{"compound": "monoclinic HfO2", "space_group": "P21/c", "system": "Se substitutional on O, CN = 3 O site, neutral, Se relaxed off the site, 1e20 defects per cm³, 300 K, SMRTA", "method": "r2SCAN + T-matrix and Boltzmann transport", "remark": "this method missed its lab check; the host's anharmonic force constants fit less well than usual", "phonon frequency at 50% cumulative lattice thermal conductivity [THz]": 2.1, "phonon mean free path at 50% cumulative thermal conductivity [nm]": 38}
{"compound": "α-cristobalite SiO2(101) slab with single (Q3) silanols at a coverage of 4.9 nm⁻²", "system": "C atom (bonded to 3 H and C; one of 3 alike) of intact adsorbed Y(EtCp)3, areal coverage of 0.61 per square nanometer", "method": "HSE06 ΔSCF on r2SCAN+rVV10 geometries", "remark": "its lab check passed, but had no case like this", "C 1s binding energy (referenced to the vacuum level of the adsorbate-free surface, calibrated to one measured line) [eV]": 289.90}